Crystal, Space group, Theory, Highest polar LO phonon frequency [cm⁻¹]
MnGeTeO₆, P312, r2SCAN+U and HSE06, 746
Y₂NiMnO₆, P2₁/c, r2SCAN+U and HSE06, 697
ZrSn₂O₆, P-31m, DFT-r2SCAN, 712
CsC₂N₅, C2/c, DFT-r2SCAN, 2301
anticotunnite Li₂O, -, DFT-r2SCAN, 747
Sr₂FeScO₅, Cmc2₁, r2SCAN+U and HSE06, 694
Bi₂Sn₂S₅, P-3m1, r2SCAN and r2SCAN+rVV10, 254
SrRuF₆, P-1, r2SCAN and HSE06, 684